DFT results

Ta<sub>3</sub>Nb<sub>2</sub>VN<sub>6</sub> (space group P3, No. 143), neutral Nb vacancy (3-fold site), vs. pure elements, 36 atoms/cell / PET-OMat-S (machine-learned potential) / ΔE<sub>f</sub> 3.4 eV
Li<sub>3</sub>TaO<sub>4</sub> (space group Pmn2<sub>1</sub>, No. 31), neutral Li-on-Ta antisite, vs. pure elements, 32 atoms/cell / PBEsol / ΔE<sub>f</sub> 13.2 eV
FeNiB2 (space group C2/m), neutral Fe-on-Ni antisite, 24-atom cell, from the pure elements / r2SCAN (remark: doubtful: it includes the strain energy of another functional's geometry) / ΔE<sub>f</sub> 0.2 eV
Bi2InSbTe6 (space group Cm), neutral Te-on-Bi antisite (site 1 of 2), 30-atom cell, from the pure elements / vdW-DF-cx (remark: doubtful: it includes the strain energy of another functional's geometry) / ΔE<sub>f</sub> 1.0 eV
trigonal Te, neutral monovacancy, vs. pure elements, 27 atoms/cell / LDA (remark: doubtful: it includes the strain energy of another functional's geometry) / ΔE<sub>f</sub> 0.8 eV; vs experiment: Te (P3121): vacancy formation energy 0.8 eV (single crystal, approximate, from quenched-in acceptor concentration attributed to vacancies, quenching)
Ru<sub>2</sub>B<sub>3</sub> (space group P6<sub>3</sub>/mmc, No. 194), neutral B vacancy (3-fold site), supercell of 40 atoms, under ruthenium-rich conditions / PET-MAD-S 1.6 (machine-learned potential) / ΔE<sub>f</sub> 0.8 eV
TaW2MoSe8 (space group Pmm2), neutral Se vacancy (site 3 of 4), 24-atom cell, from the pure elements / r2SCAN+rVV10 / ΔE<sub>f</sub> 2.7 eV
HfTiO<sub>4</sub> (space group P-42<sub>1</sub>m, No. 113), neutral Hf vacancy, vs. pure elements, 24 atoms/cell / PBEsol / ΔE<sub>f</sub> 16.5 eV
LiYGa<sub>4</sub> (space group P-6m2, No. 187), neutral Y vacancy, vs. pure elements, 36 atoms/cell / PBE / ΔE<sub>f</sub> 2.6 eV
LiHg (space group R-3m, No. 166), neutral Li vacancy, supercell of 32 atoms, under lithium-rich conditions / PBE+D3 (remark: doubtful: it includes the strain energy of another functional's geometry) / ΔE<sub>f</sub> 1.0 eV
beta-MnO2 (space group P42/mnm), neutral O vacancy, 24-atom cell, O-rich / LDA (remark: doubtful: it includes the strain energy of another functional's geometry) / ΔE<sub>f</sub> 3.5 eV
Pb<sub>2</sub>ZrTiO<sub>6</sub> (space group P4mm, No. 99), neutral Zr-on-Pb antisite (site 2 of 2), vs. pure elements, 30 atoms/cell / PBEsol / ΔE<sub>f</sub> -1.7 eV
LuThAl<sub>6</sub> (space group P-6m2, No. 187), neutral Al vacancy (12-fold site), vs. pure elements, 24 atoms/cell / PBEsol / ΔE<sub>f</sub> 1.8 eV
Y3ScIn4Al4N12 (space group P3m1), neutral In vacancy (site 1 of 2), 24-atom cell, from the pure elements / PBEsol / ΔE<sub>f</sub> 4.8 eV
C (space group R-3m, No. 166), neutral monovacancy (site 1 of 2), vs. pure elements, 36 atoms/cell / SCC-DFTB+LJ (tight binding) (remark: doubtful: it includes the strain energy of another functional's geometry) / ΔE<sub>f</sub> 8.2 eV
α-cristobalite SiO<sub>2</sub> (space group P4<sub>3</sub>2<sub>1</sub>2, No. 96), neutral O vacancy, supercell of 24 atoms, under silicon-rich conditions / LDA / ΔE<sub>f</sub> 0.9 eV
B1 ScN, neutral Sc vacancy, supercell of 32 atoms, under scandium-rich conditions / PET-OMAD-S (machine-learned potential) / ΔE<sub>f</sub> 9.7 eV
ZrCl3 (space group P63/mcm), neutral Cl vacancy, 24-atom cell, Cl-rich / r2SCAN+D3(BJ) / ΔE<sub>f</sub> 4.6 eV
HfZrTi<sub>2</sub>O<sub>8</sub> (space group Pmm2, No. 25), neutral O vacancy (site 5 of 8), vs. pure elements, 24 atoms/cell / SevenNet-l3i5 (machine-learned potential) / ΔE<sub>f</sub> 6.1 eV
NbSi<sub>2</sub> (space group P3<sub>2</sub>12, No. 153), neutral Si-on-Nb antisite, supercell of 27 atoms, under niobium-rich conditions / PBEsol / ΔE<sub>f</sub> 5.2 eV
2H-Ge, neutral monovacancy, vs. pure elements, 48 atoms/cell / PBEsol / ΔE<sub>f</sub> 2.2 eV; vs experiment: Ge (Fd-3m): vacancy formation energy 2 eV (from quenched-in acceptor attributed to vacancy, quenching)
tetragonal MoO<sub>2</sub>, neutral Mo vacancy, supercell of 24 atoms, under oxygen-rich conditions / revPBE (remark: doubtful: it includes the strain energy of another functional's geometry) / ΔE<sub>f</sub> -4.3 eV
Zr<sub>3</sub>Ge<sub>3</sub>N<sub>8</sub> (space group C2, No. 5), neutral Ge vacancy (site 2 of 2), vs. pure elements, 28 atoms/cell / vdW-DF-C09 (remark: doubtful: it includes the strain energy of another functional's geometry) / ΔE<sub>f</sub> 4.6 eV
W<sub>2</sub>Ge<sub>3</sub> (space group I4/mmm, No. 139), neutral Ge vacancy (14-fold site), supercell of 25 atoms, under germanium-rich conditions / PET-OMAD-S (machine-learned potential) / ΔE<sub>f</sub> 1.9 eV